Simulation summary

formula & space group & case & theory & remark & result & expt. \\
\hline
CdGeSTe & R3m, #160 & - & LDA & doubtful: it includes the strain energy of another functional's geometry & heat of formation -0.3 eV per atom & - \\
Ga2NSb & P-4m2 & - & PBE & doubtful & density of electronic states g(E) within roughly 0.2 eV on either side of the Fermi level 0.353 states/eV per atom & - \\
SnSi$_{2}$O$_{6}$ & C2, #5 & uniaxially strained by +1% along [100], zero transverse strain & PBE & - & average distance from each atom to its closest neighbor 1.669 Å; shortest bond length from Si to its first coordination sphere 1.630 Å; longest Si bond length in the first coordination shell 1.641 Å & - \\
WReS$_{4}$ & P$\bar{6}$m2, #187 & at a pressure of 6 GPa & rev-vdW-DF2 & - & cell volume per atom 16 Å3/atom & - \\
4H-SiC & - & biaxially strained by +2% in the (11$\bar{2}$0) plane & GFN1-xTB (tight binding) & - & electron effective mass m* 0.54 m_0 & unstrained SiC (4H, P63mc): electron mass 0.36 m_e (conductivity) \\
monoclinic NaOH & - & uniaxially strained by +1.6% along [001], zero transverse strain & HSE06@PBE & - & computed band gap E$_{g}$ 4.5 eV & - \\
LiAgO & F-43m & - & PBE & - & energy per atom referenced to the R3m structure 166.9 meV per atom & - \\
CsYO2 & P63/mmc & at 4.5 GPa & PBEsol & - & cell volume per atom 17 Å3/atom & - \\
Ge$_{2}$GaSbTe$_{5}$ & R3m, #160 & - & AM05 & - & density of electronic states g(E) within roughly 0.2 eV on either side of the Fermi level 0.332 states/eV per atom & - \\
CdPb$_{3}$Te$_{4}$ & Pm$\bar{3}$m, #221 & biaxially strained by +2.4% in the (001) plane & r2SCAN & doubtful: the k-mesh, or the interpolation on it, may be too coarse & density of electronic states g(E) within roughly 0.2 eV on either side of the Fermi level 0.071 states/eV per atom & - \\
Cd$_{8}$S$_{4}$Se$_{3}$Te & Pm, #6 & - & PBE & - & computed band gap E$_{g}$ 0.2 eV & - \\
GePtS$_{2}$Se$_{2}$ & P3m1, #156 & biaxially strained by +3% in the (0001) plane & PBE+D3(BJ) & doubtful: the average over energy may be far from the value at the Fermi level itself, and can even change the other way & density of electronic states g(E) within roughly 0.4 eV on either side of the Fermi level 0.210 states/eV per atom & - \\